With r²SCAN, we obtain for a sheet of PtTe2 (+1.5% uniaxial strain along a shortest lattice vector) a VBM depth below vacuum of 4.9 eV. Calculations on PbGa2O4 [Ama2] with MS2 yield a calculated E_g of 3.6 eV. Calculations on Ti2SnBa3O9 [Cmmm] with MACE-MPA-0+D3(BJ) (machine-learned potential) yield a lowest optical-branch frequency at the BZ center (negative for an imaginary mode) of -238.2 cm^-1. Calculations on Ni2Pt2GeSi3 [Pm] ((010) biaxial strain, ε = -2.4%) with PET-OMat-S (machine-learned potential) yield a strain energy per atom of 6.971 meV per atom and a ⟨σ_∥⟩ (tension positive) of -3.299 GPa. Calculations on Re2Ta [I4/mmm] with PBEsol yield a C13 of 239.8 GPa, a C33 of 511.8 GPa, a C44 of 152.2 GPa, a Poisson's ratio (Hill) of 0.310, a longitudinal sound velocity v_l (polycrystalline) of 5.157 km/s and a shear sound speed (polycrystalline) of 2.708 km/s. Calculations on W2MnAgO8 [C2/c] with PBE+U yield a magnetic moment per atom of 0.3 μ_B/atom. Calculations on HfZr2Sr3O9 [P-3m1] with MACE-MPA-0 (machine-learned potential) (remark: without LO-TO splitting) yield a top zone-centre optical mode of 806 cm^-1. With PBE, we obtain for Al3Hf3C5 [P63/mmc] ((0001) biaxial strain, ε = +0.5%) a V/N of 12 Å³ per atom. Calculations on Sr2SnTiO6 [I4/m] with PBE yield a V/N of 13 Å³ per atom. Calculations on Rb5Cl4I [P4/mmm] with PBEsol yield a calculated minimum direct band gap of 3.764 eV. With PBE+D3(BJ), we obtain for Bi2ScSbSe6 [R3m] a V/N of 27 Å³ per atom. With PET-OMat-S (machine-learned potential), we obtain for SnFeCu2S4 [Fmm2] ((100) biaxial strain, ε = +3%) a strain energy per atom of 12.94 meV per atom and a ⟨σ_∥⟩ (tension positive) of 3.344 GPa.